Computed values

r2SCAN meta-GGA predicts that P substituting for C at the (0001) single Shockley-type stacking fault, (4,2) in Zhdanov notation, in silicon carbide (P6_3mc, No. 186) (6H stacking, Zhdanov indices ordered towards the Si face, total charge +1 e) (remark: not checked against measurements) has a dopant segregation energy at the site closest to the fault plane, taken from the side of the polar fault with the lower dopant energy, negative values meaning segregation is favored of 0.081 eV and a minimum segregation energy over sites near the planar fault, for the side of the polar fault on which the defect has the lower energy, negative if bound to the fault of -0.029 eV.
RPBE on r2SCAN geometries predicts that Zn on Cu's site at the intrinsic stacking fault on (111) in Cu (Fm-3m) (remark: not checked against measurements) has a ΔE_seg (site adjacent to the fault plane, nearest position, negative = segregation favored) of -0.024 eV.